Simulation summary

1. Cs7NaPdP (Cmcm): r2SCAN meta-GGA E_form -0.15 eV atom⁻¹